* LaPPd [P6₃/mmc]: DFT-PBEsol twice the first moment of the Eliashberg function α²F(ω) 65 meV², ω_log 13.9 meV
* Pd5SnAs [P4/mmm]: DFT-PBEsol twice the first moment of the Eliashberg function α²F(ω) 66 meV², ω_log 11.5 meV
* AgSb₂Y [P4/nmm]: DFT-PBEsol twice the first moment of the Eliashberg function α²F(ω) 71 meV², ω_log 12.3 meV, thermodynamic critical magnetic field at 0 K 0 mT
* Ca₃Zn [Cmcm]: DFT-PBEsol twice the first moment of the Eliashberg function α²F(ω) 41 meV², ω_log 9.1 meV